First-principles data

alpha-BiB3O6 in C2, no. 5 was studied in r2SCAN, where its ρ_calc equals 4.93 g/cm^3, its energy above the convex hull of competing phases equals 12 meV/atom and its cohesive energy equals 6.09 eV/atom. Experimentally, BiB3O6 (C2) has a density of 4.9 g/cm³.
Within PBE, marcasite-type RuSb2 (101) is found to have a work function of 4.57 eV.
Within r²SCAN+rVV10, Ga2TeS2 in I41md is found to have a ρ_calc of 4.33 g/cm^3, an energy above the convex hull of competing phases of -18 meV/atom and a cohesive energy of 3.61 eV/atom.
Hf2TiOs in Fm-3m, no. 225 was studied in the learned potential PET-MAD, at its own relaxed structure and not DFT's, where its MLIP equilibrium volume V0 equals 17.80 A^3/atom, its formation energy E_f from a purely MLIP-based relaxation equals -0.318 eV/atom and its MLIP E_hull (MLIP-relaxed structure) equals 96 meV/atom.
Within r²SCAN+rVV10, BaNi2Si2 in Cmcm, no. 63 is found to have an E_form of -0.59 eV/atom.
Within r2SCAN, Ta4Ni2C in Fd-3m, no. 227 is found to have an E_form of -0.47 eV/atom.
Within r2SCAN, K12VO4(PO4)3 in Pm, no. 6 (nonmagnetic calculation) is found to have an E_form of -2.39 eV/atom.
Within r2SCAN, Ca3Si4 in C2/c, no. 15 is found to have a calculated band-gap energy of 0.00 eV. In the lab, Ca3Si4 (P63/m) shows a band gap of 0.63 eV (indirect; film composition close to Ca3Si4).